{"compound": "PdAuAgCu", "space_group": "P4mm", "method": "DFT-PBEsol", "remark": "without LO-TO splitting", "highest phonon wavenumber at q = 0 (without LO–TO splitting) [1/cm]": 222}
{"compound": "Pd5CuGa6", "space_group": "Cmmm", "method": "DFT-PBEsol", "remark": "without LO-TO splitting", "highest phonon wavenumber at q = 0 (without LO–TO splitting) [1/cm]": 198}
{"compound": "CaIr2Zn4", "space_group": "I4/mmm", "method": "DFT-PBEsol", "remark": "without LO-TO splitting", "highest phonon wavenumber at q = 0 (without LO–TO splitting) [1/cm]": 272}
{"compound": "K6O2Se", "space_group": "P-31m", "method": "MACE-MPA-0 (machine-learned potential)", "remark": "without LO-TO splitting", "highest phonon wavenumber at q = 0 (without LO–TO splitting) [1/cm]": 262}
{"compound": "TaAu5", "space_group": "P4/mmm", "method": "DFT-PBEsol", "remark": "without LO-TO splitting", "highest phonon wavenumber at q = 0 (without LO–TO splitting) [1/cm]": 172}
{"compound": "Ti6WAl5", "space_group": "Cmmm", "method": "EAM (force field)", "remark": "doubtful: it relaxed to a cell whose proportions differ from the given one's by over 8%; without LO-TO splitting", "highest phonon wavenumber at q = 0 (without LO–TO splitting) [1/cm]": 283}
{"compound": "TiMoC", "space_group": "R3m", "method": "PET-OMat-S (machine-learned potential)", "remark": "without LO-TO splitting", "highest phonon wavenumber at q = 0 (without LO–TO splitting) [1/cm]": 656}
{"compound": "Ni6Ge2Si", "space_group": "P-62m", "method": "MACE-MPA-0 (machine-learned potential)", "remark": "without LO-TO splitting", "highest phonon wavenumber at q = 0 (without LO–TO splitting) [1/cm]": 366}
{"compound": "SrGe2P2", "space_group": "R-3m", "method": "rVV10", "remark": "without LO-TO splitting", "highest phonon wavenumber at q = 0 (without LO–TO splitting) [1/cm]": 299}
{"compound": "MgZrCo", "space_group": "Cmcm", "method": "MACE-MPA-0 (machine-learned potential)", "remark": "doubtful: it relaxed to a cell whose proportions differ from the given one's by over 8%; without LO-TO splitting", "highest phonon wavenumber at q = 0 (without LO–TO splitting) [1/cm]": 263}
{"compound": "Ru2Pt2NiAl5", "space_group": "P4/mmm", "method": "MACE-MPA-0 (machine-learned potential)", "remark": "without LO-TO splitting", "highest phonon wavenumber at q = 0 (without LO–TO splitting) [1/cm]": 353}
{"compound": "NiNbO4", "space_group": "C2/m", "method": "DFT-PBEsol", "remark": "without LO-TO splitting", "highest phonon wavenumber at q = 0 (without LO–TO splitting) [1/cm]": 890}